| compound | space group | system | functional | remark | result |
|---|---|---|---|---|---|
| AgNi | P4/mmm | - | WC | - | net spin moment 0.14 μB/atom |
| MgPb3Se2Te2 | Cmmm | - | LDA | - | mean atomic volume 28.2 Å³ per atom |
| VRuCoPd | Pmmm | - | PET-OMat-S (machine-learned potential) | - | ΔEf -0.11 eV atom⁻¹ |
| CsTaBr6 | C2/m | constrained to the CsTaCl6 lattice | DD-RSH-CAM | - | calculated VBM–CBM gap 3.78 eV |
| CsKCa2P2 | P4mm | - | PBEsol | - | ΔEf -0.80 eV atom⁻¹ |
| FePb2C6As6 | P-31m | - | r2SCAN+rVV10 | - | mean atomic volume 20.7 Å³ per atom |
| CoRu6 | R-3m | - | vdW-DF2 | doubtful: it includes the strain energy of another functional's geometry | ΔEf 0.27 eV atom⁻¹ |
| C10H4Cl2N4Te4 | P21/c | - | rVV10 | without LO-TO splitting | highest Γ-point phonon frequency 3112 cm-1 |
| WHfS4 | Cmm2 | - | HSE06+D3(BJ) | doubtful: it includes the strain energy of another functional's geometry | ΔEf -1.15 eV atom⁻¹ |
| Nb3Co4Ag | P3m1 | - | PBEsol | - | net spin moment 0.64 μB/atom |
| spinel Li2MoO4 | - | - | MGGAC | - | CBM effective mass 2.39 m_0 |
| TaPtS2Te2 | P2/m | - | r2SCAN+D3(BJ) | - | mass density 7.991 g/cm3; nearest-neighbor distance averaged over all atoms 2.533 Å; lattice parameter a 6.365 Å; lattice constant b 3.554 Å; lattice constant c 6.657 Å; angle between the a and c axes of the conventional cell 106.4 ° |
| Pb3S2Te | P-3m1 | P3m1 atomic arrangement with 33% mixed pairs | MACE-MPA-0 (machine-learned potential) | - | ΔEf -0.49 eV atom⁻¹ |
| LaBi | P4/mmm | pressurized to 6 GPa | PBEsol | - | mean density of states in a window of roughly ±0.2 eV centred on EF 0.474 states/eV per atom |
| Sr2TeBr2 | R-3m | - | vdW-DF-cx | - | hole conductivity effective mass (directional harmonic mean) 0.670 m_0; G_Hill 12.59 GPa; Young's modulus (Voigt–Reuss–Hill average) 32.42 GPa; stiffness matrix element C11 50.12 GPa; stiffness matrix element C12 16.38 GPa |
| LuHOSe | P21/m | - | EV93 | - | mean clamped-ion dielectric constant 5.213; static refractive index n(0) averaged over directions 2.283 |